Task: estimate the DFT-r2SCAN result for the O-doped Σ9 (114)[11̄0] symmetric tilt grain boundary in fcc Ir (solute in place of Ir, solute density per area 0.8 nm⁻²) (remark: a lower structure may exist).
Answer: shortest O-Ir contact 2.07 Å, Bader charge on the oxygen solute -0.91 e and segregation-induced normal expansion of the grain boundary, relative to the undecorated boundary -0.01 Å